Simulation summary

With r2SCAN, we obtain for double perovskite Cs2NaScF6 a formation energy per atom of -3.59 eV/atom.

Calculations on Tl2MgHfSe4 (C2/c) with r²SCAN+rVV10 yield a formation energy per atom of -1.13 eV/atom.

Calculations on Th2AlH4 (I4/m) with r2SCAN yield a mean atomic volume of 13.6 Å³/atom.

Calculations on perovskite NaSbO3 (Pnma) with r2SCAN yield a compression modulus of 150 GPa.